First-principles data

Q: What does ωB97M-V//ωB97X-D3(BJ) give for the gas-phase dissociative ionization e⁻ + RuF(CO)3 → RuF(CO)2⁺ + CO + 2 e⁻ (remark: not checked against measurements; a ground state's spin is unsure)?
A: The thermochemical threshold energy at 0 K is 10.01 eV.

Q: What does PBE0-D3(BJ)//ωB97X-D3(BJ) give for the gas-phase dissociative electron attachment e⁻ + GeH3(NEtMe) → GeH3 + NEtMe⁻ (remark: not checked against measurements)?
A: The thermochemical threshold energy at 0 K is 2.34 eV.

Q: What does B2GP-PLYP-D3(BJ)//ωB97X-D3(BJ) give for the gas-phase dissociative electron attachment e⁻ + Cu(vtms) → Cu⁻ + SiMe3(vinyl) (vtms: vinyltrimethylsilane) (remark: not checked against measurements)?
A: The thermochemical threshold energy at 0 K is -0.66 eV.

Q: What does r2SCAN-D4//ωB97X-D3(BJ) give for the gas-phase ion-pair formation e⁻ + Mo(vinyl)F5 → MoF5⁻ + C2H3⁺ + e⁻ (remark: not checked against measurements)?
A: The thermochemical threshold energy at 0 K is 7.46 eV.